Computed values

When a neutral zirconium antisite on the hafnium site (ZrHf) (site 4 of 4) in ZrHf2N4 (Pm, #6) (28-atom cell, μ_i = μ_i(pure element)) is calculated with r²SCAN+D3(BJ) (remark: doubtful: it includes the strain energy of another functional's geometry), the defect formation enthalpy ΔH_f is 0.1 eV.